Computed values

orthorhombic Sr2MoOS3 in Cmcm by DFT (r2SCAN) -> volume 21 Å³/atom
orthorhombic scandium monogermanide in Cmcm by DFT (r2SCAN) -> energy of formation -0.9 eV/atom